Q: What does r2SCAN give for the neutral Te_Sc defect in Sc2SbTe (R-3m) (supercell of 28 atoms)?
A: The average DOS within approximately ±0.4 eV of the Fermi level is 0.433 states/eV per atom.

Q: What does HSE06 give for the neutral Ga_i defect in In4Ga3Sb7 (I-4m2) (supercell of 28 atoms)?
A: The computed widest gap in the density of states around E_F is 0.241 eV and the computed energy gap between occupied and unoccupied states is 0.000 eV.

Q: What does HSE06 give for Ba2TaAs3 (Cmcm)?
A: The average DOS within approximately ±0.4 eV of the Fermi level is 0.209 states/eV per atom.

Q: What does r2SCAN+SOC give for the (10-10) surface of Sc2AuAl3 (P63/mmc) (4.6 Å film) (remark: doubtful: it includes the strain energy of another functional's geometry)?
A: The surface energy per unit area is 1.4 J/m^2.

Task: estimate the HSE03+SOC result for the (110) facet of TaRh2Ga (P4/mmm) (4.1 Å slab).
Answer: work function Φ 4.4 eV

Task: estimate the LDA result for the neutral v_S defect (next to 1 Pb and 2 Sn) in PbSnSSe (Pm) (32-atom supercell, referenced to the pure elements) (remark: doubtful: it includes the strain energy of another functional's geometry).
Answer: ΔE_f 2.4 eV

Q: What does LDA+U give for the (010) surface of TiVO4 (Imm2) (9.4 Å film) (remark: doubtful: it includes the strain energy of another functional's geometry)?
A: The surface energy per unit area is 0.9 J/m^2.

Q: What does RS-DDH+SOC give for Zn7S4Se3 (Cm)?
A: The computed widest gap in the density of states around E_F is 2.751 eV and the computed energy gap between occupied and unoccupied states is 2.751 eV.

Q: What does MACE-MPA-0 (machine-learned potential) give for BaBiSb (C2/c)?
A: The Voigt–Reuss–Hill shear modulus is 4.46 GPa, the VRH Young's modulus is 12.88 GPa, the mixing energy relative to BaBi2 and BaSb2 in the Fd-3m structure is -0.048 meV per atom, the ν_VRH is 0.444, the speed of sound (longitudinal, polycrystalline) is 2.456 km s⁻¹ and the speed of sound (shear waves, polycrystal) is 0.779 km s⁻¹.

Task: estimate the PBEsol result for the (010) facet of Y2Cu2Ga (C2/c) (10.8 Å slab).
Answer: work function Φ 3.4 eV

Q: What does PET-OMAD-S (machine-learned potential) give for the neutral v_Ge defect (site 2 of 5) in Ge5Si5C2 (P1) (48-atom supercell, referenced to the pure elements)?
A: The ΔE_f is 1.1 eV.

Task: estimate the PBEsol result for the Rh_Ga defect in hexagonal GaN (on 1 of 18 sublattice sites) (remark: doubtful).
Answer: computed widest gap in the density of states around E_F 0.422 eV
Experiment gives undoped GaN (hexagonal, P63mc) a band gap of 3.44 eV (298 K).

Q: What does HSE06 give for the neutral Cu_i defect in Cs2Pt2NiSe4 (Fmmm) (36-atom supercell, referenced to the pure elements) (remark: doubtful: it includes the strain energy of another functional's geometry)?
A: The ΔE_f is 2.2 eV.

Task: estimate the PBEsol result for NiCu6Ru2 (Immm).
Answer: formation energy 0.2 eV atom⁻¹

Q: What does TM give for the N_O defect in AcOH (R-3m) (on 1 of 8 sublattice sites)?
A: The total spin magnetic moment of the cell is 1 μ_B.

Task: estimate the AM05 result for CoNiSnSb (Pmma) (remark: doubtful: it includes the strain energy of another functional's geometry).
Answer: formation energy -0.2 eV atom⁻¹

Q: What does r2SCAN give for a (110) film of ErZn (about 7 Å thick, with Lu for the outermost Er) (remark: doubtful)?
A: The work function Φ is 3.9 eV.

Q: What does SCAN+rVV10 give for Y2Rh3Si (R-3m)?
A: The average DOS within approximately ±0.4 eV of the Fermi level is 0.490 states/eV per atom.

Task: estimate the PBEsol result for the Ge_Ga defect in SrMgZnGa2 (I-4m2) (on 1 of 10 sublattice sites).
Answer: average DOS within approximately ±0.4 eV of the Fermi level 0.376 states/eV per atom

Task: estimate the PBEsol result for BaCF (C2/m).
Answer: computed energy band gap 3.3 eV

Task: estimate the PBEsol result for the Si_Al defect in Nb2CuAl3 (R-3m) (on 1 of 12 sublattice sites) (remark: doubtful).
Answer: ΔE_sub -0.2 eV

Q: What does r2SCAN give for the (001) facet of wolframite-type InVO4 (4.9 Å slab)?
A: The E_vac − E_CBM is 5.3 eV.

Task: estimate the r2SCAN+D3(BJ) result for a two-dimensional (2D) nanosheet of BiSbS2I2 (Pmn2_1) (2-layer-thick film) (remark: doubtful).
Answer: m_h* (harmonic average over directions) 0.774 m_e

Q: What does SOGGA give for the Zr_La defect in MgLaPd2Ga (I-4m2) (on 1 of 5 sublattice sites)?
A: The average DOS within approximately ±0.4 eV of the Fermi level is 0.580 states/eV per atom.